Simulation summary

According to PBEsol on HSE06 geometries, the complex formed by Ga substituting for Al and a N self-interstitial in 2H-AlN (charge +2, spin 1/2, about C1 symmetry, nucleus: N with 1 N at 1.18 Å and 1 Al at 1.94 Å, part of the defect and with the most spin) has an isotropic part of the nitrogen-14 hyperfine tensor of 11.1 MHz, an axial part b of the ¹⁴N hyperfine interaction (A∥ = a_iso + 2b) of 28.6 MHz, a ¹⁴N nuclear quadrupole coupling constant of 4.59 MHz and a spin density integrated over the atom's Voronoi cell of 0.519 electrons.
At the PBEsol on HSE06 geometries level, Si on B's site next to a vacancy of B in h-BN (P63/mmc) (at the measured lattice, charge -1, spin 1/2, about C1 symmetry, nucleus: N with 3 B at 1.43 to 1.47 Å, 2.43 Å from the atom with the most spin) shows an isotropic part of the nitrogen-14 hyperfine tensor of 9.71 MHz, an axial part b of the ¹⁴N hyperfine interaction (A∥ = a_iso + 2b) of 1.73 MHz, a ¹⁴N nuclear quadrupole coupling constant of 0.00 MHz and a spin density integrated over the atom's Voronoi cell of 0.028 electrons.
At the DD-PBE0 on HSE06 geometries level, N on O's site next to N on O's site in HfZrO4 (Pc) (polar orthorhombic phase, Hf and Zr in alternate (001) planes, charge +1, spin 1/2, on the O site with 1 Hf and 2 Zr at a mean 2.11 Å and the O site with 1 Hf and 2 Zr at a mean 2.11 Å, about C1 symmetry, nucleus: N with 1 N at 1.36 Å, 1 Zr at 2.06 Å and 1 Hf at 2.16 Å, part of the defect and with the most spin) shows an isotropic part of the nitrogen-14 hyperfine tensor of 17.8 MHz, an axial part b of the ¹⁴N hyperfine interaction (A∥ = a_iso + 2b) of 27.3 MHz, a ¹⁴N nuclear quadrupole coupling constant of -4.32 MHz and a spin density integrated over the atom's Voronoi cell of 0.543 electrons.
At the HSE06 hybrid DFT level, Rh in an interstitial position in beta-Si3N4 (charge +2, spin 1/2, about Ci symmetry, nucleus: N with 3 Si at 1.75 to 1.76 Å and 1 Rh at 2.49 Å, 2.49 Å from the atom with the most spin, mean of 2 alike) shows an isotropic part of the nitrogen-14 hyperfine tensor of 16.2 MHz, an axial part b of the ¹⁴N hyperfine interaction (A∥ = a_iso + 2b) of 5.38 MHz, a ¹⁴N nuclear quadrupole coupling constant of -1.26 MHz, an EFG asymmetry parameter η of 0.27, a spin density integrated over the atom's Voronoi cell of 0.095 electrons and a s-orbital spin population in the atom's PAW sphere of 0.006 electrons.
According to DD-PBE0 on HSE06 geometries, Sc on Ga's site next to interstitial N in wurtzite GaN (P63mc) (charge +2, spin 1/2, about Cs symmetry, nucleus: N with 3 Ga at 1.92 to 1.96 Å and 1 Sc at 2.03 Å, 2.8 Å from the atom with the most spin, mean of 2 alike) has an isotropic part of the nitrogen-14 hyperfine tensor of 2.51 MHz, an axial part b of the ¹⁴N hyperfine interaction (A∥ = a_iso + 2b) of 1.07 MHz, a ¹⁴N nuclear quadrupole coupling constant of -2.12 MHz and a spin density integrated over the atom's Voronoi cell of 0.018 electrons.
At the DD-PBE0 on HSE06 geometries level, C on Ge's site next to N on Ge's site in diamond-cubic Ge (Fd-3m) (at the measured lattice, charge 0, spin 1/2, about C3v symmetry, nucleus: N with 3 Ge at 1.94 to 1.95 Å, part of the defect, 3.61 Å from the atom with the most spin) shows an isotropic part of the nitrogen-14 hyperfine tensor of 4.96 MHz, an axial part b of the ¹⁴N hyperfine interaction (A∥ = a_iso + 2b) of 0.16 MHz, a ¹⁴N nuclear quadrupole coupling constant of -4.48 MHz and a spin density integrated over the atom's Voronoi cell of 0.009 electrons.
According to HSE06 hybrid DFT, the complex formed by Ga substituting for Zr and N substituting for O in baddeleyite (ZrO2) (charge +3, spin 1/2, on the O site with 3 Zr at a mean 2.09 Å, about C1 symmetry, nucleus: N with 2 O at 1.29 to 1.35 Å, 1 Ga at 1.94 Å and 1 Zr at 2.79 Å, part of the defect and with the most spin) has an isotropic part of the nitrogen-14 hyperfine tensor of 43.0 MHz, an axial part b of the ¹⁴N hyperfine interaction (A∥ = a_iso + 2b) of 32.3 MHz, a ¹⁴N nuclear quadrupole coupling constant of 4.44 MHz, an EFG asymmetry parameter η of 0.33, a spin density integrated over the atom's Voronoi cell of 0.536 electrons and a s-orbital spin population in the atom's PAW sphere of 0.021 electrons.
According to DD-PBE0 on HSE06 geometries, the complex formed by antisite N on the O sublattice and antisite N on the O sublattice in sinoite (Si2N2O) (charge -1, spin 1/2, about Cs symmetry, nucleus: N with 2 Si at 1.62 Å, part of the defect, 4.02 Å from the atom with the most spin) (remark: this charge is never the stable one) has an isotropic part of the nitrogen-14 hyperfine tensor of 1.19 MHz, an axial part b of the ¹⁴N hyperfine interaction (A∥ = a_iso + 2b) of 0.37 MHz, a ¹⁴N nuclear quadrupole coupling constant of 0.83 MHz and a spin density integrated over the atom's Voronoi cell of 0.006 electrons.